First-principles data

Task: estimate the ωB97M-V//r2SCAN+rVV10 with a CCSD(T) cluster correction result for the etch step (*CH2)2(*O)SiF + H(g) → (*CH2)(*O)SiF• + *CH3 (H• breaking the Si-C back bond, from the C side; CH2 in place of two of the site's O neighbours) on α-cristobalite SiO2(101) with 4.9 Q3 silanols per nm² (1.63 nm² slab cell) (remark: this method missed its lab check on barriers; semilocal DFT tends to lower or remove radicals' barriers).
Answer: ΔE‡ relative to the adsorbed state 1.42 eV, apparent activation barrier relative to the separated reactants 1.43 eV and overall barrier (largest rise from any state to a later one) 1.43 eV

Task: estimate the scalar-relativistic r2SCAN result for the bromine–barium neutral-atom pair in isolation (for the lowest state found, signed by the polarity of the barium end).
Answer: dipole moment at a separation of 0.3 Å -3.26 D, dipole moment at a separation of 0.35 Å -3.27 D, dipole moment at a separation of 0.4 Å -2.09 D, dipole moment at a separation of 0.45 Å 0.97 D, dipole moment at a separation of 0.5 Å 0.10 D and dipole moment at a separation of 0.6 Å -0.16 D

Task: estimate the RPBE//rev-vdW-DF2 result for SiH3N(CH3)2 adsorbed on Ru/Si-terminated CsCl-type RuSi(110) (remark: the same calculation in rev-vdW-DF2 missed its lab check on binding energies).
Answer: ΔG of adsorption at 200 °C and a pressure of 10 Pa, harmonic adsorbate model 0.56 eV, ΔG of adsorption at 300 °C and a pressure of 10 Pa, harmonic adsorbate model 0.86 eV and ΔG of adsorption at 400 °C and a pressure of 10 Pa, harmonic adsorbate model 1.15 eV

Task: estimate the r2SCAN-D4/SMD//B3LYP-D4 with no outer waters result for the aqueous conversion of [Mo(OH)5(H2O)]⁻ (distorted octahedral, triplet) to [Mo(OH)5]⁻ (trigonal bipyramidal, triplet) (balanced with H2O(l)) (remark: not checked against measurements).
Answer: standard Gibbs energy difference (products − reactants) at 25 °C -12.2 kJ/mol

Task: estimate the LAK on r2SCAN geometries result for a Zn atom (bonded to 4 O; 3.19 Å from the defect) at an O vacancy holding one H (charge -1; as H on metal; the missing O was bonded to 1 In, 1 Ga and 1 Zn; nearest metals Zn at 1.8 Å, In at 2.3 Å, Ga at 2.8 Å, Zn at 3.2 Å and Ga at 3.5 Å) in amorphous mixed oxide of indium, gallium and zinc in the atomic proportions 1:3:2 (remark: such values missed their lab check; a learned potential made the glass; metals trap two of the electrons, and in HSE06 such forms are almost never as stable as charge +1; includes a lasting rearrangement of the glass).
Answer: C_Q (e²qQ/h) of ⁶⁷Zn 17.4 MHz

Q: What does r²SCAN give for Y,Ti-codoped polar orthorhombic (Pca2_1) ZrO2 with Y on 6.25% and Ti on 3.12% of the cation sites and compensating vacancies on 1.56% of the O sites (zero pressure, single Zr29Y2TiO63 SQS realization, uniform (no nucleation or domain walls) switching through the tetragonal phase) (remark: not checked against measurements)?
A: The energy barrier to polarisation reversal, ΔEb is 21.5 meV per formula unit, the end-point energy difference of the switching path (final minus initial) at fixed dopant arrangement is 0.2 meV per formula unit and the switched charge density along c divided by two (Ps) is 46.1 μC cm⁻².

Q: What does r²SCAN give for a Zn atom (bonded to 4 O at 1.96 to 2.08 Å) in amorphous mixed oxide of indium, gallium and zinc in the atomic proportions 4:1:1 (melt-quench model no. 3, without defects) (remark: such values missed their lab check; a learned potential made the glass; the sign means little, as η is near 1)?
A: The C_Q (e²qQ/h) of ⁶⁷Zn is 12.8 MHz and the quadrupolar asymmetry parameter ηQ is 0.94.

Task: estimate the r²SCAN result for an O atom (bonded to 2 In and 1 Ga at 1.84 to 2.11 Å) in low-density amorphous InGaZnO4 (5.53 g/cm³) (melt-quench model no. 8, without defects) (remark: such values missed their lab check; a learned potential made the glass).
Answer: NQCC C_Q for ¹⁷O 5.39 MHz and quadrupolar asymmetry parameter ηQ 0.08

Q: What does r2SCAN+rVV10 give for Mg and Si co-doped wurtzite Al0.75Sc0.25N (2.08% and 2.08% of cation sites, respectively) (cell and ions relaxed to zero stress, single Al34Sc12SiMgN48 SQS cell) (remark: not checked against measurements)?
A: The a-axis length is 3.219 Å and the unit-cell parameter c is 5.008 Å.

Q: What does ωB97M-V//ωB97X-D3(BJ) give for gaseous As(NMe2)2⁺ (cation of: bis(dimethylamido)arsenic)?
A: The multiplicity of the electronic ground state is 1.

Task: estimate the r2SCAN+rVV10 result for a surface Ru atom (bonded to H and 9 Ru, and to C of the adsorbate; level with the adsorbate-free surface's top heavy atom; one of 5 alike) beside intact adsorbed (2,4-dimethylpentadienyl)(ethylcyclopentadienyl)ruthenium on adsorbate-free Ru(0001) (adsorption density 0.99 nm⁻²) (remark: partly dissociated, with a bond stretched by over 18%).
Answer: r(Ru-H) 1.93 Å, length of the shortest ruthenium–ruthenium bond 2.58 Å, d_max(Ru–Ru) 2.77 Å and Ru(surface)-C(adsorbate) bond distance 2.33 Å

Q: What does PBE0-D3(BJ) give for the gas-phase reaction RhCl(PF3)2 → RhCl(PF3) + PF3 (remark: not checked against measurements; spin-orbit coupling is treated only roughly; a ground state's spin is unsure)?
A: The enthalpy of reaction at 298 K is 198.8 kJ/mol and the ΔS_reaction (T = 298 K, P = 1 bar) is 187 J/(mol K).

Q: What does PBEsol ΔSCF on HSE06 geometries give for an O atom (bonded to 1 H at 0.96 Å, 1 Si at 1.67 Å and 1 Hf at 2.23 Å; bonded to the added H; 1.6 Å into the amorphous SiO2 from the interface) at interstitial H (charge +1; 2.1 Å into the amorphous SiO2 from the interface) in a stack of amorphous SiO2 capped with amorphous HfO2 (remark: atoms' shifts narrowly missed their lab check; one small model of the interface; includes this model's interface dipole; not converged with the cell's size)?
A: The ΔBE(O 1s) vs. the interior mean of defect-free amorphous HfO2 is 3.46 eV and the initial-state component of the O 1s binding-energy shift, referenced to the average peak position inside the pristine a-HfO2 is 1.87 eV.

Q: What does transition-state theory on optB88-vdW//r2SCAN+rVV10 give for the reaction SiH2(NEt2)2 → SiH(NEt2)2* + H* (SiH2(NEt2)2 = bis(diethylamino)silane) at a full inhibitor layer of (dimethylamino)trimethylsilane (bound by SiMe3(NMe2) → SiC5H14N* + ½ H2; 2.0 per nm²), less one molecule per cell, on clean molybdenum (110) surface (1.54 nm² supercell, gas pressure 10 Pa) (remark: not checked against measurements; assumes that the H is carried off; with estimated vibrations)?
A: The log10(net TOF / s⁻¹) at 150 °C, without competing reactions is 4.3, the log10(net TOF / s⁻¹) at 250 °C, without competing reactions is 4.2 and the log10(net TOF / s⁻¹) at 350 °C, without competing reactions is 4.2.

Task: estimate the DFT-LDA result for wurtzite AlN with Be on 16.7% of the cation sites and Hf on 16.7% of the cation sites (stress-free, one quasi-random Al32Be8Hf8N48 cell, uniform polarization reversal through the layered hexagonal structure) (remark: not checked against measurements).
Answer: energy barrier to polarisation reversal, ΔEb 132.1 meV per formula unit, end-point energy difference of the switching path (final minus initial) at fixed dopant arrangement -3.3 meV per formula unit and switched charge density along c divided by two (Ps) 119.2 μC cm⁻²

Task: estimate the LC-ωPBE-D3(BJ)/SMD//B3LYP-D4 result for Si–O bond scission by H3PO4 in water for the SiH(OH)2–OSiH3 cluster model of hydrogen silsesquioxane (HSQ) (3 added explicit waters, c(etchant) = 1 mol/L, along the associative path) (remark: this method missed its lab check; the change with temperature is unreliable).
Answer: log10 of the Eyring rate constant per bond (s⁻¹) at 80 °C and 1 M etchant 0.9 and log10 of the Eyring rate constant per bond (s⁻¹) at 160 °C and 1 M etchant 1.3

Q: What does transition-state theory on RPBE//r2SCAN+rVV10 give for the reaction H* + H* → H2(g) (recombinative desorption) at two neighbouring atoms of a step's edge (Si-H and Si-H) on H-covered Si(001)-2×1 with unrebonded SB steps (4.73 nm² cell) (remark: r2SCAN+rVV10 missed its lab check on barriers; a spin crossing wasn't calculated)?
A: The log k (base 10, s⁻¹), 400 °C is -2.8, the log k (base 10, s⁻¹), 600 °C is 1.1, the log k (base 10, s⁻¹), 800 °C is 3.5 and the log k (base 10, s⁻¹), 1000 °C is 5.2.

Task: estimate the rev-vdW-DF2 result for the band of the bend of OH bonded to two Al and Hf (mixed with the symmetric Hf-O stretch of O bonded to two Al and Hf; the 2nd highest in wavenumber of 3 such; 2 modes per cell) at the reacting site after the step O-H* + O-HfCl3* → (O)2HfCl2* + HCl (earlier: HfCl4 binds at O-H and loses Cl as HCl) on hydroxyl-terminated α-Al2O3(0001) (15.3 μ-OH/nm²) (1.4 nm² per periodic cell) (remark: such values missed their lab check in r2SCAN+rVV10; the product may have lower forms).
Answer: ω_harm (intensity-weighted mean) 858 cm⁻¹

Task: estimate the ωB97M-V//ωB97X-D3(BJ) result for the gas-phase dissociation AlMe2(NH3)⁺ → AlMe(NH3) + CH3⁺ (remark: not checked against measurements).
Answer: dissociation energy at 0 K 7.18 eV

Q: What does HISS give for substitutional N at the O site in a-InGaZnO with In:Ga:Zn = 1:2:1 (remark: a learned potential made the glass; not checked against measurements, and a related check on crystals missed)?
A: The SD of the (+1/-1) CTL over sites is 0.25 eV and the SD over sites of the (+1/-1) CTL above the VBM is 0.28 eV.

Q: What does RPBE give for the Σ11 (77-1)/(-5-57) ATGB (tilt axis [1-10]) in fcc-Ir (remark: the same calculation in r2SCAN missed its lab check)?
A: The excess energy of the grain boundary per unit area is 1.401 J/m2.

Q: What does r2SCAN-D4//ωB97X-D3(BJ) give for the IrF2⁻ + OH channel of dissociative attachment to IrF2(OH) in the gas phase (remark: not checked against measurements)?
A: The thermochemical threshold at 0 K is 0.27 eV.

Q: What does r²SCAN give for WSi2 (I4/mmm, #139) (C11b lattice, tensile axis [100], 8 GPa isotropic pressure maintained, all other σij relaxed, σ and ε taken from the pressurized state) (remark: not checked against measurements; approximate; only a few wavevectors were tested)?
A: The soft-phonon-limited theoretical strength (true stress) is 42.1 GPa and the engineering strain at which the crystal first becomes unstable in tension is 13.6 %.

Task: estimate the ωB97M-V with measured sublimation enthalpies and rev-vdW-DF2's formation energy of the solid result for the reaction Ni(iPr-amd)2(g) + Si2H6(g) → NiSi2(s) + 2 CH3CH(CH3)NCCH2(g) + 2 CH3CN(g) + C2H2(g) + 7 H2(g) (iPr-amd: N,N'-diisopropylacetamidinate) (remark: this method missed its lab check).
Answer: enthalpy of reaction at 298 K 6.00 eV

Q: What does r²SCAN give for a Zn atom (bonded to 4 O at 1.93 to 2.08 Å) in amorphous In-Zn-O with In:Zn = 1:3 (melt-quench model no. 3, without defects) (remark: such values missed their lab check; a learned potential made the glass)?
A: The C_Q (e²qQ/h) of ⁶⁷Zn is 17.5 MHz and the quadrupolar asymmetry parameter ηQ is 0.72.

Task: estimate the scalar-relativistic ωB97M-V result for the iron–tellurium neutral-atom pair in isolation (lowest-lying state found, measured from the free-atom dissociation limit) (remark: not checked against measurements).
Answer: interatomic potential at 1.3 Å 43.45 eV, interatomic potential at 1.4 Å 28.01 eV, interatomic potential at 1.5 Å 17.42 eV, interatomic potential at 1.6 Å 10.22 eV, interatomic potential at 1.8 Å 2.397 eV and interatomic potential at 2 Å -0.787 eV

Task: estimate the r²SCAN result for an O atom (bonded to 2 In and 2 Zn; 3.44 Å from the defect) at interstitial H (charge -1; as H on metal; nearest metals Ga at 1.6 Å, Zn at 2.0 Å, In at 2.7 Å, Zn at 3.0 Å and Zn at 3.3 Å) in amorphous mixed oxide of indium, gallium and zinc in the atomic proportions 4:2:3 (remark: not checked against measurements; a learned potential made the glass; usually not the lowest form at this charge; without the cell's charged background, about 0.2 eV higher per unit of positive charge; with the core hole its sign may differ).
Answer: ΔEB(O 1s, initial state) with respect to the pristine-film O average -0.20 eV and initial-state O 1s core-level shift (CLS) from the same atom's binding energy in the pristine structure -0.10 eV

Task: estimate the DD-r2SCAN result for copper in an interstitial position (Cu_i) in m-HfO2 (net spin moment: 0 μB for charge +3, 1 μB for charge +2) (remark: the host also self-traps holes; such values missed their lab check).
Answer: E_abs for hole photoemission to the valence band from q = +3 (vertical) 2.05 eV

Q: What does HSE06 (partly with r2SCAN force constants) + T-matrix and Boltzmann transport give for substitutional fluorine (F_C) in C (Fd-3m, #227) (-1 charge state with 2 unpaired e⁻, excluding scattering by free carriers) (remark: the same calculation in r2SCAN missed its lab check on dopants that give free carriers; leaves out scattering by the defect's spin or reorientation; from a small supercell, whose images affect the defect strongly)?
A: The 300 K lattice thermal conductivity at a defect density of 1E17 cm-3 is 2600 W m-1 K-1, the κL at 300 K with 1 × 10¹⁸ defects/cm³ is 2440 W m-1 K-1, the lattice thermal conductivity at 300 K for a defect concentration of 1 × 10¹⁹ cm⁻³ is 1700 W m-1 K-1, the phononic thermal conductivity at 300 K with 1 × 10²⁰ defects per cubic centimeter is 668 W m-1 K-1 and the κ_lat(300 K) at a defect concentration of 1×10²¹ cm⁻³ is 235 W m-1 K-1.

Task: estimate the r2SCAN on r2SCAN+rVV10 geometries result for the reaction Hf-N + NH3 → Hf-NH2 + H-N of one molecule with one Hf-N bond in amorphous Hf2Si2O5N2 (lowest found in a search over such bonds) (remark: barely checked against measurements; a learned potential made the glass; probably about 0.2 eV too low, to judge by coupled cluster on molecules; the search is unsure in glasses with a metal; the attacked bond doesn't fully break; a higher saddle may lie on the way).
Answer: barrier height ΔE‡ relative to the infinitely separated molecule and glass 0.02 eV

Task: estimate the scalar-relativistic r2SCAN result for the tantalum–osmium neutral-atom pair in isolation (most stable electronic state found).
Answer: energy of the next electron configuration found above the lowest at 0.45 Å separation 0.60 eV, energy of the next electron configuration found above the lowest at 0.5 Å separation 0.09 eV, energy of the next electron configuration found above the lowest at 0.6 Å separation 0.75 eV, energy of the next electron configuration found above the lowest at 0.7 Å separation 0.61 eV, energy of the next electron configuration found above the lowest at 0.8 Å separation 0.39 eV and energy of the next electron configuration found above the lowest at 0.9 Å separation 0.05 eV

Q: What does transition-state theory with Eckart tunneling on r2SCAN-D4//ωB97X-D3(BJ) give for the gas-phase silylation reaction Ta(CH3)3Cl2 + Si2H6 → Ta(SiH3)(CH3)3Cl + SiH3Cl (remark: not checked against measurements)?
A: The log₁₀[k∞(100 °C)/(cm³ molec⁻¹ s⁻¹)] is -41.5, the log₁₀[k∞(200 °C)/(cm³ molec⁻¹ s⁻¹)] is -36.0, the log₁₀[k∞(300 °C)/(cm³ molec⁻¹ s⁻¹)] is -32.4 and the log₁₀[k∞(400 °C)/(cm³ molec⁻¹ s⁻¹)] is -29.8.